Q: What does PBEsol give for the band of the C-C stretch of CH3 bonded to C (mixed with the N-C stretch of CH2 bonded to C and N; the lower in wavenumber of 2 such; one mode per cell) at the reacting site after the step O-H* + Hf(NEtMe)4 → O-Hf(NEtMe)3* + HNEtMe on Si(100)-2×1 saturated with one OH and one H per dimer (OH groups aligned on one side of the row) (A_cell = 1.2 nm²) (remark: the product may have lower forms)?
A: The harmonic frequency ω is 875 1/cm.

Task: estimate the r²SCAN+rVV10 result for the band of the umbrella of CH3 bonded to C (one mode per cell) at the reacting site after the step O-H* + Hf(MeCp)2Me(OMe) → O-Hf(MeCp)Me(OMe)* + MeCpH on α-cristobalite SiO2(101) slab bearing 4.9 single silanols (≡Si-OH) per square nanometer of surface (A_cell = 1.6 nm²) (remark: such values missed their lab check in r2SCAN+rVV10; the product may have lower forms).
Answer: harmonic frequency ω 1399 1/cm

Task: estimate the HSE06 at r²SCAN's lattice result for the complex formed by a La-on-Zr substitution and a Si-on-Hf substitution (La_Zr–Si_Hf) in ordered Hf0.5Zr0.5O2 (Pc) (polar orthorhombic phase, Hf and Zr in alternate (001) planes, charge -1, C1 symmetry, local vibrational mode: the highest of 3, mainly a stretch of O-Si) (remark: its lab check passed, but had no case like this).
Answer: harmonic frequency ω 868 1/cm

Q: What does RPBE at r²SCAN's lattice give for the complex formed by the Y vacancy and a H interstitial (V_Y–H_i) in cubic Y2O3 (charge -2, C1 symmetry, local vibrational mode: the 2nd highest of 3 found about its light atoms, a bend or wag of H across its bond to O)?
A: The harmonic frequency ω is 829 1/cm.

Task: estimate the PBEsol result for the band of the antisymmetric Hf-F stretch of F bonded to two Hf (one mode per cell) on a-HfO2 surface at a coverage of 6.7 F atoms per nm² (A_cell = 1.2 nm²) (remark: such values missed their lab check in r2SCAN+rVV10; one small patch, and a learned potential made the glass).
Answer: harmonic frequency ω 377 1/cm

Q: What does r²SCAN+rVV10 give for the band of the antisymmetric N-H stretch of hydrogen-bonded NH2 bonded to Al (2 modes per cell) at the reacting site after the step N-H* + N-Hf(NH2)3* → (N)2Hf(NH2)2* + NH3 (earlier: HfCl4 binds at N-H and loses Cl as HCl, then NH3 replaces the grafted group's Cl with NH2, releasing HCl (three times)) on (NH2 + H)/AlN(10-10) at full coverage (one NH2 atop each surface Al, one H atop each surface N) (A_cell = 0.9 nm²) (remark: the product may have lower forms)?
A: The harmonic vibrational frequency (intensity-weighted average) is 3559 1/cm and the harmonic wavenumber with deuterium substituted for hydrogen is 2619 1/cm.

Q: What does r²SCAN give for the complex formed by a Cd-on-Ga substitution and a Be interstitial (Cd_Ga–Be_i) in hexagonal GaN (charge +1, C1 but nearly Cs symmetry, local vibrational mode: the 6th highest of 7, in a phonon gap) (remark: its lab check passed, but had no case like this)?
A: The harmonic frequency ω is 473 1/cm.

Q: What does r²SCAN give for the complex formed by a Si-on-Ga substitution and the In vacancy (Si_Ga–V_In) in CuAu-I ordered In0.5Ga0.5As (P-4m2) (In and Ga in alternate (001) planes (the real alloy is mostly random), charge 0, C1 symmetry, local vibrational mode: the highest of 3) (remark: a nearby empty level may soften the modes too much)?
A: The harmonic frequency ω is 353 1/cm, the vibrational wavenumber in the harmonic approximation using a cell with 64 sites and a single k point is 359 1/cm and the ω_harm (defect ²⁸Si → ³⁰Si) is 344 1/cm.